When ordered AlAs0.25P0.25Sb0.5 [P1, triclinic] is calculated with GGA-PBE, the energy relative to the Pm order with 46% unlike pairs is 5.292 meV/atom.

When ordered CdSe0.375Te0.625 [Pm, monoclinic] (Pm chemical order, 50% hetero-pairs) is calculated with bond-order (force field), the energy relative to the Pm order with 46% unlike pairs is -4.704 meV/atom.

We ran GGA-PBEsol on ordered CdS0.5Te0.25Se0.25 [Amm2, orthorhombic] and found that its energy relative to the Pm order with 46% unlike pairs is 13.32 meV/atom.

We ran Stillinger-Weber (force field) on ordered HgSe0.25Te0.5S0.25 [Pm, monoclinic] (Pm chemical order, 62% hetero-pairs) and found that its energy relative to the Pm order with 46% unlike pairs is 1.564 meV/atom.